Simulation summary

Q: What does TM give for YB4 (P4/mbm, no. 127)?
A: The density of states within about 0.4 eV of the Fermi level is 0.117 states/eV per atom.

Task: estimate the optPBE-vdW result for Ca2NiAgC (P4/mmm, no. 123).
Answer: density of states within about 0.4 eV of the Fermi level 0.397 states/eV per atom

Task: estimate the HSE06 result for Co substituting for Rh in C15 LaRh2 (Fd-3m) (1 in 16).
Answer: density of states within about 0.4 eV of the Fermi level 0.428 states/eV per atom

Q: What does PBEsol give for Hf2MnIr2NiAl2 (P-4m2, no. 115)?
A: The density of states within about 0.4 eV of the Fermi level is 0.558 states/eV per atom.